First-principles data

Calculations on a (210) slab of cubic nickel monogermanide [P213, cubic] (without spin polarization) with DFT (r2SCAN) yield a work function of 4.57 eV. With DFT (r2SCAN), we obtain for a (130) slab of orthorhombic Nb2Fe2CoSi [Cmcm, orthorhombic] a work function of 4.26 eV. Calculations on the (112) surface of Mo3Si4 [I4/mmm] with DFT (r2SCAN) yield a work function of 4.15 eV. With DFT (r2SCAN), we obtain for orthorhombic Cs2MgGe [Cmcm, orthorhombic] a D_calc of 3.52 g/cm³, a formation energy ΔE_cp relative to the most competing phases of 59 meV per atom and a cohesive energy per atom of 1.89 eV per atom. Calculations on Li6ZnSi3Te2Se8 [C2] with hybrid DFT (HSE06) yield a computed lowest direct bandgap of 3.13 eV and a computed band gap including spin-orbit coupling of 2.94 eV. With DFT (r2SCAN), we obtain for a (110) slab of spinel disodium molybdate a specific surface energy of 0.64 J/m2. With DFT (r2SCAN), we obtain for hexagonal CaIr2 [P63/mmc, hexagonal] an average volume per atom of 17.7 A^3/atom. Calculations on O vacancy in Li6Pb2O7 [P-1] with the study of a defect (r2SCAN, against HSE06's band edges) yield an energy to form one oxygen vacancy in the most reducing (O-poor) limit, with the Fermi level at the centre of the band gap of 0.31 eV. With TASK, we obtain for CuBe2AlO4 [P-3m1] a computed direct–fundamental bandgap difference (TASK) of 0.02 eV. With r2SCAN+rVV10, we obtain for a (10-14) slab of rhombohedral CsPrTe2 [R-3m, rhombohedral] (against: GaAs) (remark: 4f levels left out) an IE (semilocal DFT) of 4.56 eV and an electron affinity (semilocal DFT) of 3.04 eV. Calculations on orthorhombic ZnAlON [Pmn21, orthorhombic] with DFT (r2SCAN) yield an average volume per atom of 11.4 A^3/atom. With DFT (r2SCAN), we obtain for DyTaO4 [C2/c] a D_calc of 9.23 g/cm³ and a formation energy ΔE_cp relative to the most competing phases of -67 meV per atom.